| Compound | Space group | Functional | Remark | Result | measured |
|---|---|---|---|---|---|
| Cd₂AsI | Pmc2₁ | r2SCAN+rVV10 | - | r2SCAN phonon thermal conductivity in the a direction at room temperature from Boltzmann transport theory 0.93 W m⁻¹ K⁻¹; b-axis lattice thermal conductivity at room temperature from the Boltzmann transport equation with r2SCAN 0.58 W m⁻¹ K⁻¹; c-axis lattice thermal conductivity at room temperature from the Boltzmann transport equation with r2SCAN 0.77 W m⁻¹ K⁻¹; MFP below which phonons contribute 50% of κ_lat at room temperature (r²SCAN, BTE) 12.4 nm; isotope-pure κph at room temperature, averaged over directions (BTE, r2SCAN) 0.76 W m⁻¹ K⁻¹; four-phonon scattering fraction for heat-carrying modes at room temperature from the Boltzmann transport equation with r2SCAN 29.9 % | - |
| MgPtO₃ | C2/m | DFT-r2SCAN | - | r2SCAN phonon thermal conductivity in the a direction at room temperature from Boltzmann transport theory 28.40 W m⁻¹ K⁻¹; b-axis lattice thermal conductivity at room temperature from the Boltzmann transport equation with r2SCAN 27.22 W m⁻¹ K⁻¹; c-axis lattice thermal conductivity at room temperature from the Boltzmann transport equation with r2SCAN 17.62 W m⁻¹ K⁻¹; MFP below which phonons contribute 50% of κ_lat at room temperature (r²SCAN, BTE) 88.3 nm; isotope-pure κph at room temperature, averaged over directions (BTE, r2SCAN) 24.84 W m⁻¹ K⁻¹; four-phonon scattering fraction for heat-carrying modes at room temperature from the Boltzmann transport equation with r2SCAN 4.0 % | - |
| chalcopyrite ZnGeSb2 | I-42d | r2SCAN+rVV10 | - | r2SCAN phonon thermal conductivity in the a direction at room temperature from Boltzmann transport theory 16.93 W m⁻¹ K⁻¹; b-axis lattice thermal conductivity at room temperature from the Boltzmann transport equation with r2SCAN 16.93 W m⁻¹ K⁻¹; c-axis lattice thermal conductivity at room temperature from the Boltzmann transport equation with r2SCAN 16.29 W m⁻¹ K⁻¹; MFP below which phonons contribute 50% of κ_lat at room temperature (r²SCAN, BTE) 235.9 nm; isotope-pure κph at room temperature, averaged over directions (BTE, r2SCAN) 17.13 W m⁻¹ K⁻¹; four-phonon scattering fraction for heat-carrying modes at room temperature from the Boltzmann transport equation with r2SCAN 14.3 % | - |
| Na4SnO4 | P-1 | DFT-r2SCAN | - | r2SCAN phonon thermal conductivity in the a direction at room temperature from Boltzmann transport theory 3.19 W m⁻¹ K⁻¹; b-axis lattice thermal conductivity at room temperature from the Boltzmann transport equation with r2SCAN 3.20 W m⁻¹ K⁻¹; c-axis lattice thermal conductivity at room temperature from the Boltzmann transport equation with r2SCAN 2.96 W m⁻¹ K⁻¹; MFP below which phonons contribute 50% of κ_lat at room temperature (r²SCAN, BTE) 21.8 nm; isotope-pure κph at room temperature, averaged over directions (BTE, r2SCAN) 3.18 W m⁻¹ K⁻¹; four-phonon scattering fraction for heat-carrying modes at room temperature from the Boltzmann transport equation with r2SCAN 8.0 % | - |
| CoBO3 | P6322 | DFT-r2SCAN | - | r2SCAN phonon thermal conductivity in the a direction at room temperature from Boltzmann transport theory 49.32 W m⁻¹ K⁻¹; b-axis lattice thermal conductivity at room temperature from the Boltzmann transport equation with r2SCAN 49.32 W m⁻¹ K⁻¹; c-axis lattice thermal conductivity at room temperature from the Boltzmann transport equation with r2SCAN 48.15 W m⁻¹ K⁻¹; MFP below which phonons contribute 50% of κ_lat at room temperature (r²SCAN, BTE) 73.9 nm; isotope-pure κph at room temperature, averaged over directions (BTE, r2SCAN) 49.48 W m⁻¹ K⁻¹; four-phonon scattering fraction for heat-carrying modes at room temperature from the Boltzmann transport equation with r2SCAN 2.0 % | - |
| Cd₂OS | I-42d | DFT-r2SCAN | - | r2SCAN phonon thermal conductivity in the a direction at room temperature from Boltzmann transport theory 5.40 W m⁻¹ K⁻¹; b-axis lattice thermal conductivity at room temperature from the Boltzmann transport equation with r2SCAN 5.40 W m⁻¹ K⁻¹; c-axis lattice thermal conductivity at room temperature from the Boltzmann transport equation with r2SCAN 4.96 W m⁻¹ K⁻¹; MFP below which phonons contribute 50% of κ_lat at room temperature (r²SCAN, BTE) 40.5 nm; isotope-pure κph at room temperature, averaged over directions (BTE, r2SCAN) 5.36 W m⁻¹ K⁻¹; four-phonon scattering fraction for heat-carrying modes at room temperature from the Boltzmann transport equation with r2SCAN 19.4 % | - |
| AlGeO₃ | P-31m | DFT-r2SCAN | - | r2SCAN phonon thermal conductivity in the a direction at room temperature from Boltzmann transport theory 50.64 W m⁻¹ K⁻¹; b-axis lattice thermal conductivity at room temperature from the Boltzmann transport equation with r2SCAN 50.64 W m⁻¹ K⁻¹; c-axis lattice thermal conductivity at room temperature from the Boltzmann transport equation with r2SCAN 33.17 W m⁻¹ K⁻¹; MFP below which phonons contribute 50% of κ_lat at room temperature (r²SCAN, BTE) 208.8 nm; isotope-pure κph at room temperature, averaged over directions (BTE, r2SCAN) 46.49 W m⁻¹ K⁻¹; four-phonon scattering fraction for heat-carrying modes at room temperature from the Boltzmann transport equation with r2SCAN 1.6 % | - |
| ScSe₂ | C2/m | DFT-r2SCAN | - | r2SCAN phonon thermal conductivity in the a direction at room temperature from Boltzmann transport theory 2.80 W m⁻¹ K⁻¹; b-axis lattice thermal conductivity at room temperature from the Boltzmann transport equation with r2SCAN 7.65 W m⁻¹ K⁻¹; c-axis lattice thermal conductivity at room temperature from the Boltzmann transport equation with r2SCAN 6.70 W m⁻¹ K⁻¹; MFP below which phonons contribute 50% of κ_lat at room temperature (r²SCAN, BTE) 30.1 nm; isotope-pure κph at room temperature, averaged over directions (BTE, r2SCAN) 5.86 W m⁻¹ K⁻¹; four-phonon scattering fraction for heat-carrying modes at room temperature from the Boltzmann transport equation with r2SCAN 8.0 % | - |
| Cd2Sn2As3P | C2 | r2SCAN+rVV10 | - | r2SCAN phonon thermal conductivity in the a direction at room temperature from Boltzmann transport theory 8.61 W m⁻¹ K⁻¹; b-axis lattice thermal conductivity at room temperature from the Boltzmann transport equation with r2SCAN 8.38 W m⁻¹ K⁻¹; c-axis lattice thermal conductivity at room temperature from the Boltzmann transport equation with r2SCAN 7.95 W m⁻¹ K⁻¹; MFP below which phonons contribute 50% of κ_lat at room temperature (r²SCAN, BTE) 246.3 nm; isotope-pure κph at room temperature, averaged over directions (BTE, r2SCAN) 8.44 W m⁻¹ K⁻¹; four-phonon scattering fraction for heat-carrying modes at room temperature from the Boltzmann transport equation with r2SCAN 19.0 % | - |
| CsRbInSb₂ | Cmcm | r2SCAN+rVV10 | - | r2SCAN phonon thermal conductivity in the a direction at room temperature from Boltzmann transport theory 0.54 W m⁻¹ K⁻¹; b-axis lattice thermal conductivity at room temperature from the Boltzmann transport equation with r2SCAN 0.18 W m⁻¹ K⁻¹; c-axis lattice thermal conductivity at room temperature from the Boltzmann transport equation with r2SCAN 0.29 W m⁻¹ K⁻¹; MFP below which phonons contribute 50% of κ_lat at room temperature (r²SCAN, BTE) 11.0 nm; isotope-pure κph at room temperature, averaged over directions (BTE, r2SCAN) 0.34 W m⁻¹ K⁻¹; four-phonon scattering fraction for heat-carrying modes at room temperature from the Boltzmann transport equation with r2SCAN 17.0 % | - |
| CuAu-ordered GaAs₀.₅P₀.₅ | P-4m2 | DFT-r2SCAN | - | r2SCAN phonon thermal conductivity in the a direction at room temperature from Boltzmann transport theory 47.47 W m⁻¹ K⁻¹; b-axis lattice thermal conductivity at room temperature from the Boltzmann transport equation with r2SCAN 47.47 W m⁻¹ K⁻¹; c-axis lattice thermal conductivity at room temperature from the Boltzmann transport equation with r2SCAN 40.13 W m⁻¹ K⁻¹; MFP below which phonons contribute 50% of κ_lat at room temperature (r²SCAN, BTE) 409.1 nm; isotope-pure κph at room temperature, averaged over directions (BTE, r2SCAN) 46.21 W m⁻¹ K⁻¹; four-phonon scattering fraction for heat-carrying modes at room temperature from the Boltzmann transport equation with r2SCAN 8.0 % | GaAs0.5P0.5 (alloy, F-43m): thermal conductivity 0.14 W/(cm K) (polycrystal, 273 K, Te-, Se- or Si-doped, n = 2-4e18 cm-3) |
| K₂NaTlZn₆O₈ | P1 | DFT-r2SCAN | - | r2SCAN phonon thermal conductivity in the a direction at room temperature from Boltzmann transport theory 0.80 W m⁻¹ K⁻¹; b-axis lattice thermal conductivity at room temperature from the Boltzmann transport equation with r2SCAN 0.80 W m⁻¹ K⁻¹; c-axis lattice thermal conductivity at room temperature from the Boltzmann transport equation with r2SCAN 1.19 W m⁻¹ K⁻¹; MFP below which phonons contribute 50% of κ_lat at room temperature (r²SCAN, BTE) 1.9 nm; isotope-pure κph at room temperature, averaged over directions (BTE, r2SCAN) 0.90 W m⁻¹ K⁻¹; four-phonon scattering fraction for heat-carrying modes at room temperature from the Boltzmann transport equation with r2SCAN 21.0 % | - |
| PdGe2O6 | Pnnm | DFT-r2SCAN | - | r2SCAN phonon thermal conductivity in the a direction at room temperature from Boltzmann transport theory 13.31 W m⁻¹ K⁻¹; b-axis lattice thermal conductivity at room temperature from the Boltzmann transport equation with r2SCAN 15.23 W m⁻¹ K⁻¹; c-axis lattice thermal conductivity at room temperature from the Boltzmann transport equation with r2SCAN 31.95 W m⁻¹ K⁻¹; MFP below which phonons contribute 50% of κ_lat at room temperature (r²SCAN, BTE) 48.9 nm; isotope-pure κph at room temperature, averaged over directions (BTE, r2SCAN) 20.70 W m⁻¹ K⁻¹; four-phonon scattering fraction for heat-carrying modes at room temperature from the Boltzmann transport equation with r2SCAN 14.1 % | - |
| scheelite-type YAsO₄ | - | DFT-r2SCAN | - | r2SCAN phonon thermal conductivity in the a direction at room temperature from Boltzmann transport theory 13.05 W m⁻¹ K⁻¹; b-axis lattice thermal conductivity at room temperature from the Boltzmann transport equation with r2SCAN 13.05 W m⁻¹ K⁻¹; c-axis lattice thermal conductivity at room temperature from the Boltzmann transport equation with r2SCAN 8.85 W m⁻¹ K⁻¹; MFP below which phonons contribute 50% of κ_lat at room temperature (r²SCAN, BTE) 29.3 nm; isotope-pure κph at room temperature, averaged over directions (BTE, r2SCAN) 11.66 W m⁻¹ K⁻¹; four-phonon scattering fraction for heat-carrying modes at room temperature from the Boltzmann transport equation with r2SCAN 2.7 % | - |
| cubic ScN | - | DFT-r2SCAN | - | r2SCAN phonon thermal conductivity in the a direction at room temperature from Boltzmann transport theory 39.35 W m⁻¹ K⁻¹; b-axis lattice thermal conductivity at room temperature from the Boltzmann transport equation with r2SCAN 39.35 W m⁻¹ K⁻¹; c-axis lattice thermal conductivity at room temperature from the Boltzmann transport equation with r2SCAN 39.35 W m⁻¹ K⁻¹; MFP below which phonons contribute 50% of κ_lat at room temperature (r²SCAN, BTE) 46.0 nm; isotope-pure κph at room temperature, averaged over directions (BTE, r2SCAN) 39.36 W m⁻¹ K⁻¹; four-phonon scattering fraction for heat-carrying modes at room temperature from the Boltzmann transport equation with r2SCAN 5.3 % | thermal conductivity 27.9 W/(m K) (cubic) |
| SrO₃ | Aea2 | DFT-r2SCAN | - | r2SCAN phonon thermal conductivity in the a direction at room temperature from Boltzmann transport theory 2.50 W m⁻¹ K⁻¹; b-axis lattice thermal conductivity at room temperature from the Boltzmann transport equation with r2SCAN 2.64 W m⁻¹ K⁻¹; c-axis lattice thermal conductivity at room temperature from the Boltzmann transport equation with r2SCAN 2.20 W m⁻¹ K⁻¹; MFP below which phonons contribute 50% of κ_lat at room temperature (r²SCAN, BTE) 9.7 nm; isotope-pure κph at room temperature, averaged over directions (BTE, r2SCAN) 2.45 W m⁻¹ K⁻¹; four-phonon scattering fraction for heat-carrying modes at room temperature from the Boltzmann transport equation with r2SCAN 32.9 % | - |
| PbSn₂GeTe₄ | Pm | r2SCAN+rVV10 | - | r2SCAN phonon thermal conductivity in the a direction at room temperature from Boltzmann transport theory 0.45 W m⁻¹ K⁻¹; b-axis lattice thermal conductivity at room temperature from the Boltzmann transport equation with r2SCAN 1.56 W m⁻¹ K⁻¹; c-axis lattice thermal conductivity at room temperature from the Boltzmann transport equation with r2SCAN 1.03 W m⁻¹ K⁻¹; MFP below which phonons contribute 50% of κ_lat at room temperature (r²SCAN, BTE) 8.0 nm; isotope-pure κph at room temperature, averaged over directions (BTE, r2SCAN) 1.03 W m⁻¹ K⁻¹; four-phonon scattering fraction for heat-carrying modes at room temperature from the Boltzmann transport equation with r2SCAN 17.5 % | - |
| ordered Mg₀.₂₅Cd₀.₅Zn₀.₂₅O | Imma | DFT-r2SCAN | - | r2SCAN phonon thermal conductivity in the a direction at room temperature from Boltzmann transport theory 5.26 W m⁻¹ K⁻¹; b-axis lattice thermal conductivity at room temperature from the Boltzmann transport equation with r2SCAN 5.00 W m⁻¹ K⁻¹; c-axis lattice thermal conductivity at room temperature from the Boltzmann transport equation with r2SCAN 4.76 W m⁻¹ K⁻¹; MFP below which phonons contribute 50% of κ_lat at room temperature (r²SCAN, BTE) 41.1 nm; isotope-pure κph at room temperature, averaged over directions (BTE, r2SCAN) 5.04 W m⁻¹ K⁻¹; four-phonon scattering fraction for heat-carrying modes at room temperature from the Boltzmann transport equation with r2SCAN 11.1 % | - |
| SrBeI4 | Pnna | r2SCAN+rVV10 | - | r2SCAN phonon thermal conductivity in the a direction at room temperature from Boltzmann transport theory 0.77 W m⁻¹ K⁻¹; b-axis lattice thermal conductivity at room temperature from the Boltzmann transport equation with r2SCAN 0.66 W m⁻¹ K⁻¹; c-axis lattice thermal conductivity at room temperature from the Boltzmann transport equation with r2SCAN 0.46 W m⁻¹ K⁻¹; MFP below which phonons contribute 50% of κ_lat at room temperature (r²SCAN, BTE) 15.4 nm; isotope-pure κph at room temperature, averaged over directions (BTE, r2SCAN) 0.63 W m⁻¹ K⁻¹; four-phonon scattering fraction for heat-carrying modes at room temperature from the Boltzmann transport equation with r2SCAN 9.0 % | - |
| CaPt₃O₆ | C2/m | DFT-r2SCAN | - | r2SCAN phonon thermal conductivity in the a direction at room temperature from Boltzmann transport theory 23.07 W m⁻¹ K⁻¹; b-axis lattice thermal conductivity at room temperature from the Boltzmann transport equation with r2SCAN 27.61 W m⁻¹ K⁻¹; c-axis lattice thermal conductivity at room temperature from the Boltzmann transport equation with r2SCAN 10.00 W m⁻¹ K⁻¹; MFP below which phonons contribute 50% of κ_lat at room temperature (r²SCAN, BTE) 72.2 nm; isotope-pure κph at room temperature, averaged over directions (BTE, r2SCAN) 19.18 W m⁻¹ K⁻¹; four-phonon scattering fraction for heat-carrying modes at room temperature from the Boltzmann transport equation with r2SCAN 5.0 % | - |
| wurtzite-kesterite Cu₂ZnSiS₄ | - | DFT-r2SCAN | - | r2SCAN phonon thermal conductivity in the a direction at room temperature from Boltzmann transport theory 6.72 W m⁻¹ K⁻¹; b-axis lattice thermal conductivity at room temperature from the Boltzmann transport equation with r2SCAN 5.69 W m⁻¹ K⁻¹; c-axis lattice thermal conductivity at room temperature from the Boltzmann transport equation with r2SCAN 6.21 W m⁻¹ K⁻¹; MFP below which phonons contribute 50% of κ_lat at room temperature (r²SCAN, BTE) 181.7 nm; isotope-pure κph at room temperature, averaged over directions (BTE, r2SCAN) 6.12 W m⁻¹ K⁻¹; four-phonon scattering fraction for heat-carrying modes at room temperature from the Boltzmann transport equation with r2SCAN 12.0 % | - |
| In₂S₃ | R-3c | DFT-r2SCAN | - | r2SCAN phonon thermal conductivity in the a direction at room temperature from Boltzmann transport theory 3.50 W m⁻¹ K⁻¹; b-axis lattice thermal conductivity at room temperature from the Boltzmann transport equation with r2SCAN 3.50 W m⁻¹ K⁻¹; c-axis lattice thermal conductivity at room temperature from the Boltzmann transport equation with r2SCAN 4.45 W m⁻¹ K⁻¹; MFP below which phonons contribute 50% of κ_lat at room temperature (r²SCAN, BTE) 62.8 nm; isotope-pure κph at room temperature, averaged over directions (BTE, r2SCAN) 3.82 W m⁻¹ K⁻¹; four-phonon scattering fraction for heat-carrying modes at room temperature from the Boltzmann transport equation with r2SCAN 7.4 % | - |
| TeSe₂ | C2 | r2SCAN+rVV10 | - | r2SCAN phonon thermal conductivity in the a direction at room temperature from Boltzmann transport theory 1.10 W m⁻¹ K⁻¹; b-axis lattice thermal conductivity at room temperature from the Boltzmann transport equation with r2SCAN 1.57 W m⁻¹ K⁻¹; c-axis lattice thermal conductivity at room temperature from the Boltzmann transport equation with r2SCAN 3.66 W m⁻¹ K⁻¹; MFP below which phonons contribute 50% of κ_lat at room temperature (r²SCAN, BTE) 16.9 nm; isotope-pure κph at room temperature, averaged over directions (BTE, r2SCAN) 2.14 W m⁻¹ K⁻¹; four-phonon scattering fraction for heat-carrying modes at room temperature from the Boltzmann transport equation with r2SCAN 8.1 % | - |
| Sr₄BiAsO | I4mm | r2SCAN+rVV10 | - | r2SCAN phonon thermal conductivity in the a direction at room temperature from Boltzmann transport theory 2.08 W m⁻¹ K⁻¹; b-axis lattice thermal conductivity at room temperature from the Boltzmann transport equation with r2SCAN 2.08 W m⁻¹ K⁻¹; c-axis lattice thermal conductivity at room temperature from the Boltzmann transport equation with r2SCAN 1.53 W m⁻¹ K⁻¹; MFP below which phonons contribute 50% of κ_lat at room temperature (r²SCAN, BTE) 22.7 nm; isotope-pure κph at room temperature, averaged over directions (BTE, r2SCAN) 1.90 W m⁻¹ K⁻¹; four-phonon scattering fraction for heat-carrying modes at room temperature from the Boltzmann transport equation with r2SCAN 10.7 % | - |
| Ag₂ZnGeTe₄ | Pc | r2SCAN+rVV10 | - | r2SCAN phonon thermal conductivity in the a direction at room temperature from Boltzmann transport theory 1.00 W m⁻¹ K⁻¹; b-axis lattice thermal conductivity at room temperature from the Boltzmann transport equation with r2SCAN 0.83 W m⁻¹ K⁻¹; c-axis lattice thermal conductivity at room temperature from the Boltzmann transport equation with r2SCAN 0.97 W m⁻¹ K⁻¹; MFP below which phonons contribute 50% of κ_lat at room temperature (r²SCAN, BTE) 46.0 nm; isotope-pure κph at room temperature, averaged over directions (BTE, r2SCAN) 0.94 W m⁻¹ K⁻¹; four-phonon scattering fraction for heat-carrying modes at room temperature from the Boltzmann transport equation with r2SCAN 23.5 % | - |
| ReTe₂ | P-1 | r2SCAN+rVV10 | - | r2SCAN phonon thermal conductivity in the a direction at room temperature from Boltzmann transport theory 22.66 W m⁻¹ K⁻¹; b-axis lattice thermal conductivity at room temperature from the Boltzmann transport equation with r2SCAN 20.57 W m⁻¹ K⁻¹; c-axis lattice thermal conductivity at room temperature from the Boltzmann transport equation with r2SCAN 3.90 W m⁻¹ K⁻¹; MFP below which phonons contribute 50% of κ_lat at room temperature (r²SCAN, BTE) 128.3 nm; isotope-pure κph at room temperature, averaged over directions (BTE, r2SCAN) 15.60 W m⁻¹ K⁻¹; four-phonon scattering fraction for heat-carrying modes at room temperature from the Boltzmann transport equation with r2SCAN 2.0 % | - |
| TmCoH₃ | Cmcm | DFT-r2SCAN | without scattering by spins | r2SCAN phonon thermal conductivity in the a direction at room temperature from Boltzmann transport theory 24.41 W m⁻¹ K⁻¹; b-axis lattice thermal conductivity at room temperature from the Boltzmann transport equation with r2SCAN 15.22 W m⁻¹ K⁻¹; c-axis lattice thermal conductivity at room temperature from the Boltzmann transport equation with r2SCAN 22.06 W m⁻¹ K⁻¹; isotope-pure κph at room temperature, averaged over directions (BTE, r2SCAN) 20.57 W m⁻¹ K⁻¹; r2SCAN Boltzmann-transport lattice thermal conductivity κl along the best-conducting direction at room temperature 24.41 W m⁻¹ K⁻¹ | - |
| Cs₂NiSe₁₆ | P4₂/nbc | r2SCAN+rVV10 | - | r2SCAN phonon thermal conductivity in the a direction at room temperature from Boltzmann transport theory 0.29 W m⁻¹ K⁻¹; b-axis lattice thermal conductivity at room temperature from the Boltzmann transport equation with r2SCAN 0.29 W m⁻¹ K⁻¹; c-axis lattice thermal conductivity at room temperature from the Boltzmann transport equation with r2SCAN 0.18 W m⁻¹ K⁻¹; MFP below which phonons contribute 50% of κ_lat at room temperature (r²SCAN, BTE) 3.3 nm; isotope-pure κph at room temperature, averaged over directions (BTE, r2SCAN) 0.26 W m⁻¹ K⁻¹; four-phonon scattering fraction for heat-carrying modes at room temperature from the Boltzmann transport equation with r2SCAN 20.5 % | - |
| AgCd₂AlSe₄ | I-42m | r2SCAN+rVV10 | - | r2SCAN phonon thermal conductivity in the a direction at room temperature from Boltzmann transport theory 1.61 W m⁻¹ K⁻¹; b-axis lattice thermal conductivity at room temperature from the Boltzmann transport equation with r2SCAN 1.61 W m⁻¹ K⁻¹; c-axis lattice thermal conductivity at room temperature from the Boltzmann transport equation with r2SCAN 1.67 W m⁻¹ K⁻¹; MFP below which phonons contribute 50% of κ_lat at room temperature (r²SCAN, BTE) 78.2 nm; isotope-pure κph at room temperature, averaged over directions (BTE, r2SCAN) 1.64 W m⁻¹ K⁻¹; four-phonon scattering fraction for heat-carrying modes at room temperature from the Boltzmann transport equation with r2SCAN 34.4 % | - |
| BeAlSiO₃N | Pca2₁ | DFT-r2SCAN | - | r2SCAN phonon thermal conductivity in the a direction at room temperature from Boltzmann transport theory 19.48 W m⁻¹ K⁻¹; b-axis lattice thermal conductivity at room temperature from the Boltzmann transport equation with r2SCAN 13.51 W m⁻¹ K⁻¹; c-axis lattice thermal conductivity at room temperature from the Boltzmann transport equation with r2SCAN 25.43 W m⁻¹ K⁻¹; MFP below which phonons contribute 50% of κ_lat at room temperature (r²SCAN, BTE) 68.6 nm; isotope-pure κph at room temperature, averaged over directions (BTE, r2SCAN) 19.58 W m⁻¹ K⁻¹; four-phonon scattering fraction for heat-carrying modes at room temperature from the Boltzmann transport equation with r2SCAN 4.0 % | - |
| CaAl2Si2O8 | P-3c1 | DFT-r2SCAN | - | r2SCAN phonon thermal conductivity in the a direction at room temperature from Boltzmann transport theory 10.99 W m⁻¹ K⁻¹; b-axis lattice thermal conductivity at room temperature from the Boltzmann transport equation with r2SCAN 10.99 W m⁻¹ K⁻¹; c-axis lattice thermal conductivity at room temperature from the Boltzmann transport equation with r2SCAN 6.37 W m⁻¹ K⁻¹; MFP below which phonons contribute 50% of κ_lat at room temperature (r²SCAN, BTE) 27.2 nm; isotope-pure κph at room temperature, averaged over directions (BTE, r2SCAN) 9.51 W m⁻¹ K⁻¹; four-phonon scattering fraction for heat-carrying modes at room temperature from the Boltzmann transport equation with r2SCAN 6.1 % | CaAl2Si2O8 (anorthite, P-1): thermal conductivity 1.69 W/(m K) (293 K), thermal conductivity 1.68 W/(m K) (average over directions) |
| ordered MgTe₀.₇₅S₀.₂₅ | Pmm2 | r2SCAN+rVV10 | - | r2SCAN phonon thermal conductivity in the a direction at room temperature from Boltzmann transport theory 9.53 W m⁻¹ K⁻¹; b-axis lattice thermal conductivity at room temperature from the Boltzmann transport equation with r2SCAN 7.23 W m⁻¹ K⁻¹; c-axis lattice thermal conductivity at room temperature from the Boltzmann transport equation with r2SCAN 6.97 W m⁻¹ K⁻¹; MFP below which phonons contribute 50% of κ_lat at room temperature (r²SCAN, BTE) 91.9 nm; isotope-pure κph at room temperature, averaged over directions (BTE, r2SCAN) 8.26 W m⁻¹ K⁻¹; four-phonon scattering fraction for heat-carrying modes at room temperature from the Boltzmann transport equation with r2SCAN 13.8 % | - |